First-principles data

Within PET-OMat-S (machine-learned potential), V3PtB4 (Pmmm) is found to have a formation energy of -0.7 eV per atom. Cd4SbAsCl2 (I-4) was studied in LDA (remark: doubtful: it includes the strain energy of another functional's geometry), where its formation energy equals -0.4 eV per atom. CsLuTeSe (R3m) was studied in r²SCAN+D3(BJ)-ATM, where its formation energy equals -1.8 eV per atom. Within r²SCAN+SOC, KCaBiI6 (P312) is found to have a formation energy of -1.3 eV per atom. AlZn2SbSO5 (P1) was studied in r2SCAN, where its formation energy equals -1.7 eV per atom. Within MACE-MPA-0 (machine-learned potential), Ta2MoW3 (Cmmm) is found to have a formation energy of -0.1 eV per atom. MnCo4Al2In (Pmmm) was studied in LDA (remark: doubtful: it includes the strain energy of another functional's geometry), where its formation energy equals -0.2 eV per atom. Cd4Zn2Se2Te3S (P1) was studied in PBEsol, where its formation energy equals -0.5 eV per atom. Within optPBE-vdW, NbAgCo4 (F-43m) is found to have a formation energy of 0.0 eV per atom. Ca2ScIO6 (R3) was studied in SevenNet-0 (machine-learned potential), where its formation energy equals -2.2 eV per atom. Within rMS-RPBEl, Ti2IrCo5 (Amm2) is found to have a formation energy of -0.3 eV per atom. Within HSE06, magnesium metastannate (MgSnO3) (R3c) (remark: doubtful: it includes the strain energy of another functional's geometry) is found to have a formation energy of -2.2 eV per atom.